| Crystal | Symmetry | Case | Method | Remark | Result |
|---|---|---|---|---|---|
| Zr$_3$NbPd$_2$ | - | slab cut parallel to the (110) plane, around 10 Å thick, {110} surface in the parent cubic setting, substitutional Pt on the outermost Pd sites | HSE | - | density of states within about 0.2 eV of the Fermi level 0.798 states/eV per atom |
| YScAgCu | F-43m | (110) surface, 7.2 Å film | LDA | - | density of states within about 0.2 eV of the Fermi level 0.999 states/eV per atom |
| NbBSe | R-3m | sheet, 2 layers | r²SCAN+D3(BJ) | - | density of states within about 0.2 eV of the Fermi level 0.216 states/eV per atom |
| CrIr$_5$ | - | slab cut parallel to the (10$\bar{1}$0) plane, ~12 Å thick ({11-20} of the parent hexagonal lattice), outermost Ir replaced by Co | r²SCAN | doubtful: the cells may be in different spin or electronic states, so their differences needn't come from the stated change | density of states within about 0.2 eV of the Fermi level 0.978 states/eV per atom |
| VTa$_2$NbC$_4$(11$\bar{2}$0) | R3m, No. 160 | film 7.7 angstroms in thickness | GGA-PBEsol | - | density of states within about 0.2 eV of the Fermi level 0.576 states/eV per atom |
| CaPtZn3 | - | (110) film, about 10 Å thick ({112} on the underlying tetragonal axes), with La for the outermost Ca | EV93 | - | density of states within about 0.2 eV of the Fermi level 0.492 states/eV per atom |
| Co$_2$PtNi$_2$(001) | C2/m, No. 12 | film 4.0 angstroms in thickness | r²SCAN | - | density of states within about 0.2 eV of the Fermi level 1.188 states/eV per atom; spin polarisation near the Fermi level -72.02 %; largest spin moment on one atom 2.155 μB |
| BaLaAl$_2$Ge$_2$ | P$\bar{3}$m1, No. 164 | - | r²SCAN+SOC | - | density of states within about 0.2 eV of the Fermi level 0.401 states/eV per atom |